formula  symmetry  system  theory  remark  result
Ni3Si  Pm-3m, #221  I interstitial defect (I_i), another low site, I takes a site of Si and pushes that atom out, I next to 11 Ni, one Si atom moved from its own site to a site of Ni, host Ni displaced off the lattice sites, 0.20 Å from the nearest ideal Si site  RPBE on rescaled r²SCAN geometries  not checked against measurements; the lowest interstitial has a host atom off its site, which may take a high barrier to reach; the whole cell distorts with the interstitial, so it may depend much on the cell's size; the small cell strains the interstitial, raising its energy  relative energy (above r2SCAN's most stable site, which has I next to 12 Ni, host Ni/Si displaced off the lattice sites; without zero-point energy) 0.10 eV
HfB2  P6/mmm, #191  Cl interstitial defect (Cl_i), other low-energy Cl position, 1 B + 3 Hf coordination, distance to nearest ideal B site 1.28 Å  RPBE on rescaled r²SCAN geometries  not checked against measurements  relative energy (above r2SCAN's most stable site, which has Cl next to 2 B; without zero-point energy) 0.20 eV
AlNi3  Pm-3m, #221  I interstitial defect (I_i), another low site, I takes a site of Al and pushes that atom out, I next to 11 Ni, one Al atom moved from its own site to a site of Ni, host Ni displaced off the lattice sites, 0.32 Å from the nearest ideal Al site  r²SCAN  not checked against measurements; run without spin, though r2SCAN would give the crystal moments; the lowest interstitial has a host atom off its site, which may take a high barrier to reach; the small cell strains the interstitial, raising its energy  relative energy (above r2SCAN's most stable site, which has I next to 12 Ni, one Al atom moved from its own site to a site of Ni, host Ni displaced off the lattice sites; without zero-point energy) 0.02 eV
TiSi  Pnma, #62  I interstitial defect (I_i), another low-energy configuration, substitutional I on the Si sublattice with the ejected Si left off-lattice, I with 7 Ti and 3 Si neighbors and 0.24 Å from the closest Si site of the perfect crystal  RPBE on rescaled r²SCAN geometries  not checked against measurements; the lowest interstitial has a host atom off its site, which may take a high barrier to reach; the small cell strains the interstitial, raising its energy  relative energy (above r2SCAN's most stable site, which has I next to 7 Ti and 4 Si, host Si displaced off the lattice sites; without zero-point energy) 0.13 eV
MoC  P-6m2  interstitial F, another low site, F takes a site of C and pushes that atom out, F next to 6 Mo and 3 C, host C displaced off the lattice sites, 0.43 Å from the nearest ideal C site  r²SCAN  not checked against measurements  relative energy (above r2SCAN's most stable site, which has F next to 3 Mo and 6 C; without zero-point energy) 0.11 eV
TiC  Fm-3m, #225  Ar interstitial defect (Ar_i), another low-energy configuration, substitutional Ar on the C sublattice with the ejected C left off-lattice, Ar with 6 Ti and 12 C neighbors and 0.04 Å from the closest C site of the perfect crystal  RPBE on rescaled r²SCAN geometries  not checked against measurements; the lowest interstitial has a host atom off its site, which may take a high barrier to reach  relative energy (above r2SCAN's most stable site, which has Ar next to 6 Ti and 4 C, host C displaced off the lattice sites; without zero-point energy) 0.10 eV